Simulation summary

tungsten diffusion along the Σ=13 (510)[001] symmetric tilt boundary of body-centred cubic Mo / DFT-PBEsol (remark: the same calculation in r2SCAN missed its lab check) / migration energy of the W–vacancy pair on Mo sites along [001]: 1.35 eV / migration energy of the W–vacancy pair on Mo sites along [1-50]: 2.96 eV / W interstitial(cy) migration barrier along [001]: 1.41 eV
amorphous oxide of In and Ga in the atomic ratio 1:5, Ga atom (neighbours O at 1.84, 1.85 and 1.89 Å; H at 1.57 Å; nearest metal Ga at 2.95 Å; 1.57 Å from the defect) at an O vacancy holding one H (charge -1; as H on metal; the missing O was bonded to 3 Ga; nearest metals Ga at 1.4 Å, Ga at 1.9 Å, Ga at 2.0 Å, Ga at 3.2 Å and Ga at 3.5 Å) / DFT-r2SCAN (remark: such values missed their lab check; a learned potential made the glass; metals trap two of the electrons, and in HSE06 such forms are almost never as stable as charge +1) / ⁷¹Ga C_Q: -19.2 MHz / electric field gradient asymmetry parameter: 0.59
hydroxylated monoclinic HfO2 (-111) facet with 2.3 terminal OH and 2.3 μ-OH groups per nm², C atom (bonded to 3 H and Si; one of 3 alike) of intact adsorbed SiMe3(NMe2), adsorbed at a surface density of 0.76 × 10¹⁴ per cm² / HSE06 ΔSCF on r2SCAN+rVV10 geometries (remark: not checked against measurements) / C 1s core-level shift relative to C bonded to 3 H and one Si in gas-phase SiMe3(NMe2): -0.12 eV
pristine Ir(111), band of the rock of CH3 bonded to N (the highest in wavenumber of 3 such; one mode per cell) at the reacting site before the step SiMe3* → SiMe2* + Me* (earlier: SiMe3(NMe2) dissociates at its bond to NMe2), 1.0 nm² surface cell / DFT-PBEsol (remark: such values missed their lab check in r2SCAN+rVV10) / harmonic vibrational wavenumber ν̃: 1142 cm⁻¹
amorphous In-Zn oxide (In:Zn = 2:1), In atom (bonded to 5 O; 2.68 Å from the defect) at interstitial H (charge +1; as a hydroxyl; nearest metals Zn at 2.3 Å, Zn at 2.4 Å, In at 2.7 Å, Zn at 2.9 Å and In at 2.9 Å) / HSE06 on r2SCAN geometries (remark: such values missed their lab check, which had only other elements; a learned potential made the glass) / ¹¹⁵In quadrupolar coupling constant C_Q: 125 MHz
HfZrO4 (space group Cmmm), interstitial Co / DFT-HSE06 (remark: a lower state may be missing; less sure for a partly filled d or f shell; the host's gap may be too narrow; this method missed its lab check) / (+2/+3) defect level above the top of the valence band: 1.48 eV / (+2/+3) defect level below the bottom of the conduction band: 3.88 eV / (+1/+2) defect level above the top of the valence band: 3.23 eV / (+1/+2) defect level below the bottom of the conduction band: 2.13 eV / (-1/+1) defect level above the top of the valence band: 4.99 eV / (-1/+1) defect level below the bottom of the conduction band: 0.37 eV
SiC (space group F-43m), interstitial Cu at the intrinsic stacking fault on (111), charge +1 / r2SCAN (VASP) (remark: not checked against measurements; uncertain by about 0.01 eV from the potential step across the fault) / minimum segregation energy over sites in the planar fault, for the side of the polar fault on which the defect has the lower energy, negative if bound to the fault: 0.384 eV / minimum segregation energy over sites near the planar fault, for the side of the polar fault on which the defect has the lower energy, negative if bound to the fault: 0.018 eV
ordered Ga0.75Al0.25P (space group #215), substitutional Mo impurity at the Al site, ordered phase of the alloy / G0W0 from r2SCAN + r2SCAN relaxation energies (remark: less sure for a partly filled d or f shell; not converged with the cell's size; not checked against measurements) / (-1/0) defect level above the top of the valence band: 1.73 eV
gaseous Ga(dmae), name: (2-dimethylaminoethoxo)gallium / binary-encounter-Bethe (BEB) theory on G0W0 levels//ωB97X-D3(BJ) (remark: not checked against measurements) / ⟨σ_ion v⟩ for Maxwellian electrons at kT_e = 2 eV: 7.8e-16 m³/s / ⟨σ_ion v⟩ for Maxwellian electrons at kT_e = 3 eV: 4.9e-15 m³/s / ⟨σ_ion v⟩ for Maxwellian electrons at kT_e = 5 eV: 2.8e-14 m³/s / ⟨σ_ion v⟩ for Maxwellian electrons at kT_e = 10 eV: 1.3e-13 m³/s
cubic O3Y2, substitutional Sn impurity at the Y site, charge 0, spin 1/2, on the Y site with 6 O at a mean 2.28 Å, about S6 symmetry, nucleus: O with 3 Y at 2.26 to 2.33 Å and 1 Sn at 2.27 Å, 2.27 Å from the atom with the most spin, mean of 6 alike / DFT-HSE06 (remark: this charge is never the stable one) / p-orbital spin population in the atom's PAW sphere: 0.056 electrons
wurtzite CdSe (P63mc) with In on 6.25% of the Cd sites (1.1×10²¹ cm⁻³), periodic array of neutral dopants, at the undoped r2SCAN+rVV10 lattice, no spin-orbit coupling / LAK on r2SCAN geometries (remark: the same calculation in HSE06 missed its lab check) / calculated bandgap shift of the undoped host with the same number of added electrons and a uniform compensating background: -0.008 eV / optical bandgap increase of the undoped host with as many excess electrons in a homogeneous neutralizing background: 1.495 eV / electron optical effective mass (undoped host, same electron concentration, jellium background): 0.472 m_e / unscreened Drude plasma energy with the dopants replaced by jellium at the same free-electron density: 1.79 eV
a-InGaZnO (In:Ga:Zn = 4:1:1), In atom (neighbours O at 2.07, 2.15, 2.18 and 2.19 Å; H at 1.82 Å; nearest metal Zn at 2.88 Å; 1.82 Å from the defect) at an O vacancy holding one H (charge -1; as H on metal; the missing O was bonded to 3 In; nearest metals In at 1.4 Å, In at 2.2 Å, In at 2.6 Å, In at 3.6 Å and Ga at 3.8 Å) / DFT-r2SCAN (remark: not checked against measurements; a learned potential made the glass; metals trap two of the electrons, and in HSE06 such forms are almost never as stable as charge +1; includes a lasting rearrangement of the glass; without the cell's charged background, about 0.2 eV higher per unit of positive charge; with the core hole its sign may differ) / In 1s XPS binding energy shift (initial-state approximation) referenced to the mean of all In sites in the defect-free film: 0.07 eV / In 1s binding energy shift in the initial-state approximation, relative to the same atom without the defect: 0.64 eV
aqueous cleavage of the Si-O bond of Si((CH2)3NH2)(OH)2-OSiH3 (a cluster model of a low-k film or a silane's monolayer) by water (helped by H3PO4), with 3 extra explicit water molecules and 1 M etchant, via an associative route / ωB97M-V/SMD//B3LYP-D4 (remark: this method missed its lab check; the change with temperature is unreliable) / Gibbs energy of activation at 80 °C taken as the largest increase from the reactants or any preceding minimum: 67.0 kJ mol⁻¹ / log₁₀(k_TST/s⁻¹) per bond (80 °C, [etchant] = 1 M): 3.0 / Gibbs energy of activation at 160 °C taken as the largest increase from the reactants or any preceding minimum: 68.9 kJ mol⁻¹ / log₁₀(k_TST/s⁻¹) per bond (160 °C, [etchant] = 1 M): 4.7
reaction Mo(N(CH3)2)4* → Mo(CH3NCH2)(N(CH3)2)3* + H* on Si-terminated tetragonal MoSi2(112) precovered with 4.8 CH3 per nm², supercell area of 1.65 nm² / optB88-vdW//rev-vdW-DF2 (remark: the same calculation in rev-vdW-DF2 missed its lab check on clean surfaces' barriers; the barrier may be too high, as the path starts above the reactants' lowest state; the clean surface was searched harder than the layer; it binds differently on the clean surface) / ΔE_a,app (covered − clean), with gas-phase reference states: 3.02 eV
amorphous InGaZnO4 (cooled at 3 K/ps), O atom (bonded to 1 In, 1 Ga and 1 Zn; 3.12 Å from the defect) at an O vacancy (charge +2; the missing O was bonded to 2 Ga and 2 Zn; nearest metals Ga at 2.1 Å, Zn at 2.2 Å, Zn at 2.3 Å, Ga at 2.4 Å and In at 3.4 Å) / DFT-r2SCAN (remark: not checked against measurements; a learned potential made the glass; without the cell's charged background, about 0.2 eV higher per unit of positive charge; with the core hole its sign may differ) / O 1s XPS binding energy shift (initial-state approximation) referenced to the mean of all O sites in the defect-free film: 0.05 eV / O 1s binding energy shift in the initial-state approximation, relative to the same atom without the defect: 0.31 eV
Ga2O3 in the amorphous phase, Ga atom (bonded to 5 O; to 4 O without the defect; 3.74 Å from the defect) at interstitial H (charge -1; as H on metal; nearest metals Ga at 1.5 Å, Ga at 2.4 Å, Ga at 3.1 Å, Ga at 3.2 Å and Ga at 3.3 Å) / LAK on r2SCAN geometries (remark: such values missed their lab check; a learned potential made the glass; usually not the lowest form at this charge) / ⁷¹Ga C_Q: 18.6 MHz
amorphous oxide of In and Ga in the atomic ratio 3:1, 12 non-hydroxyl O atoms (those within 4 Å of the defect) at interstitial H (charge -1; as a hydroxyl; nearest metals In at 2.3 Å, In at 2.4 Å, In at 2.7 Å, In at 2.9 Å and In at 2.9 Å) / DFT-r2SCAN (remark: not checked against measurements; a learned potential made the glass; metals trap two of the electrons, and in HSE06 such forms are almost never as stable as charge +1; without the cell's charged background, about 0.2 eV higher per unit of positive charge) / mean initial-state chemical shift in O 1s binding energy with respect to the same sites in the defect-free host: -0.17 eV
MgO (space group #225), substitutional Ti impurity at the Mg site complexed with a substitutional Ga impurity at the Mg site, energetically preferred configuration in each charge state / DFT-r2SCAN (remark: the supercell may bias an open shell's anisotropy; not checked against measurements) / biaxial strain coefficient of the defect formation energy ((001) plane, tensile positive), lowest value over all orientations, charge state +1, Fermi energy at the valence-band edge: -61 meV/% / maximum dE_f/dε over defect orientations for biaxial tensile strain in the (001) plane, q = +1, E_F at the VBM: -45 meV/% / dE_f/dε for uniaxial stress ∥ [110] (ε > 0 in tension, q = +1, E_F = E_VBM, min. over orientations): -43 meV/% / formation energy change per unit tensile strain under [110] uniaxial stress, highest value over orientations, q = +1, E_F at the valence band maximum: -14 meV/%
amorphous oxide of In and Ga in the atomic ratio 1:2, In atom (neighbours O at 2.05, 2.10, 2.12, 2.19 and 2.28 Å; nearest metal Ga at 3.05 Å; 2.29 Å from the defect) at an O vacancy with one H 3.7 Å away (charge 0; as H on metal; the missing O was bonded to 3 Ga; the metals nearest to the vacant site are Ga at 1.7 Å, In at 2.2 Å, In at 2.3 Å, In at 3.0 Å and Ga at 3.4 Å) / HSE06 on r2SCAN geometries (remark: not checked against measurements; a learned potential made the glass; this method's Ga and In couplings were 30 to 70% too small in two measured radicals; the isotropic part lacks core polarization; this form is never the stable one in HSE06) / isotropic hyperfine parameter a for In-115: 193 MHz / principal value of A(¹¹⁵In) with the smallest magnitude: 182 MHz / A_mid(¹¹⁵In) (hyperfine principal value of intermediate magnitude): 184 MHz / A_max(¹¹⁵In) (hyperfine principal value of largest magnitude): 213 MHz
hydroxylated anatase TiO2(001) surface (4.7 terminal OH/nm²), C atom (in C8H24N4Ta; bonded to 3 H and N; one of 8 alike) of the adsorbed product of the step O-H* + Ta(NMe2)5 → O-Ta(NMe2)4* + HNMe2, adsorbed at a surface density of 0.78 × 10¹⁴ per cm² / PBEsol ΔSCF on r2SCAN+rVV10 geometries (remark: its lab check passed, but had no case like this; the real surface's full reconstruction is left out; the product may have lower forms) / C 1s binding energy (referenced to the vacuum level of the adsorbate-free surface, calibrated to one measured line): 291.23 eV
amorphous phosphosilicate with a 1:8 phosphorus-to-silicon atom ratio (represented by Si32P4O74), reaction Si-O + CH3OH → Si-OCH3 + H-O of one molecule with one Si-O bond, scissile bond 1.63 Å, one site picked for a low-lying TS, Si reaction center bound to 4 O, departing O bound to 1 P and 1 Si at 155° from the scissile bond / PBE0-D3(BJ) on r2SCAN+rVV10 geometries (remark: the glass is a bond-switching model) / calculated band gap E_g at Γ of the pristine host (no molecule present): 7.85 eV / calculated E_g(Γ) of the cell in the reactant complex: 7.87 eV / calculated zone-centre energy gap of the cell at the reaction's saddle point: 7.25 eV / calculated Γ–Γ gap of the periodic cell in the product configuration: 7.89 eV
rutile O2Sn, substitutional Sb impurity at the Sn site complexed with a substitutional N impurity at the O site, charge +1, spin 1/2, about Cs symmetry, nucleus: Sn with 5 O at 2.04 to 2.13 Å and 1 N at 2.14 Å, 2.14 Å from the atom with the most spin / DFT-HSE06 / Voronoi spin population of the atom: -0.006 electrons / N_s↑ − N_s↓ in the atom's PAW sphere: -0.007 electrons / p-orbital spin population in the atom's PAW sphere: -0.008 electrons / atomic d spin population ρ_d (PAW sphere): 0.001 electrons / f component of the site's PAW-sphere spin magnetisation: 0.003 electrons
a-InGaZnO (In:Ga:Zn = 1:1:2), O atom (bonded to 1 Ga and 3 Zn at 1.94 to 2.13 Å), non-defective cell, melt-quench realization 8 / LAK on r2SCAN geometries (remark: such values missed their lab check; a learned potential made the glass) / nuclear quadrupole coupling constant C_Q of ¹⁷O: -2.74 MHz
monoclinic O2Zr (space group #14), substitutional Ta impurity at the Zr site complexed with a substitutional Si impurity at the Zr site, charge 0, spin 1/2, about C1 symmetry, nucleus: Si with 3 O at 1.66 to 1.69 Å, part of the defect and with the most spin / r2SCAN on HSE06 geometries (remark: this charge is never the stable one; the isotropic part lacks core polarization) / isotropic hyperfine interaction with the ²⁹Si nucleus: -1611 MHz / anisotropic ²⁹Si hyperfine constant b (A∥ = a + 2b): -59.3 MHz
a 2-atom Sb cluster on bare Si(100), with buckled dimers (p(2×2)), lowest form found, unreacted with the surface / r2SCAN+rVV10 (remark: this method missed its lab check) / binding energy per atom relative to free atoms (positive = bound): 3.75 eV
single sodium adatom on the bare NiSi(010) surface indexed in the Pnma setting with b as the smallest lattice parameter / RPBE (remark: the same calculation in r2SCAN+rVV10 missed its lab check on barriers; the thin slab distorts; the surface is metastable, as it has a lower form) / lowest hopping diffusion barrier: 0.171 eV
splitting of chemisorbed CH2CHNCH into adsorbed CHCHNCH and a hydrogen adatom on Al-terminated NiAl(100) / harmonic transition-state theory on RPBE//rev-vdW-DF2 / log10 k_f(200 °C) in s⁻¹: 6.3 / log10 k_f(300 °C) in s⁻¹: 7.6 / log10 k_f(400 °C) in s⁻¹: 8.4 / log10(k_rev/s⁻¹) at 300 °C, per site at unit coverages: 3.9
HCHO* → HCO* + H* on Rh(111) with 2.5 Me-amd per nm², 1.57 nm² cell, Me-amd: N,N'-dimethylacetamidinate / harmonic transition-state theory on r2SCAN+rVV10//rev-vdW-DF2 (remark: the same calculation in rev-vdW-DF2 missed its lab check on clean surfaces' barriers; the slab's lower magnetic state isn't used) / log10 k_f(200 °C) in s⁻¹: 13.0 / log10 k_f(300 °C) in s⁻¹: 13.1 / log10 k_f(400 °C) in s⁻¹: 13.1 / log10(k_rev/s⁻¹) at 300 °C, per site at unit coverages: 6.4
amorphous Ta2O5, reaction Ta-O + H2S → Ta-SH + H-O of one molecule with one Ta-O bond, at one 1.84 Å bond picked for a low transition state, with the attacked Ta bonded to 6 O, and the leaving O to 2 Ta at an angle of 141° to the bond, with the molecule beside it, before it reacts / r2SCAN+rVV10 (remark: a learned potential made the glass; other bonds change too) / net Bader charge of the tantalum atom under attack: 2.98 e / QTAIM charge of the leaving O atom: -1.15 e / Bader charge q of the S from the incoming molecule: 0.04 e / Bader charge q(H) of the transferred atom: 0.01 e
N diffusion into the Si-terminated ZrSi2(021) surface, axes c < a < b, the most weakly bound atom of an adsorbed layer of 9.8 N atoms/nm² (6 per cell), with the others left on the surface, from its most stable site up to 2.58 Å deep to that 2.58 to 5.16 Å deep / r2SCAN+rVV10 on rescaled rev-vdW-DF2 geometries (remark: not checked against measurements; the layer reconstructs the surface, and other reconstructions may be lower; metastable, as a structure with one of the layer's atoms under the surface lies lower) / overall activation barrier E_a (not ZPE-corrected): 2.48 eV
Ag diffusion along the coincidence interface of Cu(111) with Al-terminated α-Al2O3(0001), matched at 13:4 surface cells, rotated by 13.9°, Al2O3 strained by -4.2% and -4.2% / DFT-r2SCAN (remark: this method missed its lab check; an idealized interface; metastable, as the host can rebuild around the defect; the cell's two interfaces act on each other across the thin layer) / energy penalty for Ag as an interstitial or interstitialcy relative to its most stable state there: 0.82 eV
cleavage of the Mo–O bond by HCl in water for the MoO2(OH)-OMoO2OH cluster model of MoO3, microsolvated by 3 additional H2O, c(preassociated etchant) = 1 mol/L, entering ligand first adds to the metal center / ωB97M-V/SMD//B3LYP-D4 (remark: this method missed its lab check; includes the metal's uptake of water; the metal may hold too few waters; forms with a further bridge, which can be much lower, were left out) / reactant complex (RC) electronic energy relative to infinitely separated reactants: -85.7 kJ mol⁻¹ / electronic energy of transition state 1 (molybdenum–chlorine bond formation) referenced to the infinitely separated reactants: -69.1 kJ mol⁻¹ / INT electronic energy vs. separated reactants (non-water ligand added to metal, target bond unbroken): -90.7 kJ mol⁻¹ / ΔE(TS2, Mo–O cleavage + H transfer) vs. separated reactants: -44.9 kJ mol⁻¹ / electronic energy of the exit-channel complex relative to the separated-reactant asymptote: -64.2 kJ mol⁻¹